Computed values

DD-PBE0 on HSE06 geometries predicts that Si on Ga's site next to a vacancy of Ga in zinc-blende GaAs [F-43m] (charge 0, spin 1, about C1 symmetry, nucleus: As with 3 Ga at 2.44 to 2.46 Å, 3.91 Å from the atom with the most spin) (remark: the ground state is unsure) has a quadrupole coupling constant e²qQ/h of ⁷⁵As of 55.5 MHz and an atomic spin population (Voronoi partitioning) of 0.407 electrons.